DFT results

Task: estimate the r2SCAN+rVV10 result for a two-dimensional crystal of hafnium pentatelluride (HfTe5) (Cm) (1-layer-thick film) (remark: doubtful: it includes the strain energy of another functional's geometry).
Answer: E_f -0.38 eV/atom

Task: estimate the PBEsol result for lithium niobate-type zinc metagermanate.
Answer: calculated band-gap energy 1.66 eV

Task: estimate the LDA result for VCl2I (Amm2).
Answer: electronic DOS in a window of about ±0.4 eV centered on the Fermi energy 0.670 states/eV per atom, near-EF spin polarization 80.43 % and maximum local spin moment 1.866 Bohr magnetons

Q: What does r2SCAN give for the (11-20) surface of Ga2NAs (R3m) (5.4 Å film)?
A: The E_vac − E_CBM is 4.52 eV.

Q: What does HSE06 give for the MnNaRb2O4 (0 1 0) surface (P21/m) (11.9 Å slab)?
A: The surface energy σ is 0.34 J m-2.

Task: estimate the PBEsol+DMFT result for the MoRh2O6 (0 0 1) surface (P42/mnm) (4.5 Å slab).
Answer: maximum long-time d-shell magnetic moment in the paramagnetic phase 0.050 Bohr magnetons and max. d-shell μ_inst 1.554 Bohr magnetons

Task: estimate the optPBE-vdW result for La4GeAsS2 (P2/m).
Answer: electronic DOS in a window of about ±0.4 eV centered on the Fermi energy 0.322 states/eV per atom

Q: What does TASK give for the (010) surface of AgInTe2 (Pna21) (13.6 Å film)?
A: The ionisation energy is 5.29 eV.

Q: What does PBEsol give for a La substitutional on Ca (La_Ca) in Pd6NbCa (P4/mmm) (substitution level 1/4)?
A: The electronic DOS in a window of about ±0.4 eV centered on the Fermi energy is 0.310 states/eV per atom.

Task: estimate the r2SCAN result for the Sc2Ge2Te5 (0 1 0) surface (Cm) (5.8 Å slab).
Answer: ionisation energy 5.14 eV

Q: What does HSE06 give for the neutral Al vacancy (V_Al) (next to 5 Al, 8 Fe and 1 Ta) in Al3Fe4Ta (P4/mmm) (32-atom host supercell, chemical potentials taken from the elemental phases) (remark: doubtful: it includes the strain energy of another functional's geometry)?
A: The formation enthalpy is 1.83 eV.

Task: estimate the r2SCAN result for the NbScB3 (0 0 1) surface (Cmcm) (7.8 Å slab).
Answer: WF 3.79 eV